Simulation summary

[RPBE] Cl diffusion along the Σ19 (116)[1-10] symmetric tilt grain boundary in bcc Mo (remark: the same calculation in r2SCAN missed its lab check): relative stability of substitutional Cl (energy above the lowest-energy Cl state there) = 0.90 eV, relative energy of the Cl interstitial or interstitialcy, referenced to the most stable Cl state there = 0.00 eV
[r2SCAN] Cl diffusion along the coincidence interface of Cu(111) with β-Si3N4(0001), matched at 9:1 surface cells, rotated by 0°, Si3N4 strained by -0.3% and -0.3% (remark: this method missed its lab check; an idealized interface): relative stability of substitutional Cl (energy above the lowest-energy Cl state there) = 0.17 eV, E(Cl_Cu + V_Cu pair) − E(most stable Cl state there) = 0.00 eV, relative energy of the Cl interstitial or interstitialcy, referenced to the most stable Cl state there = 0.61 eV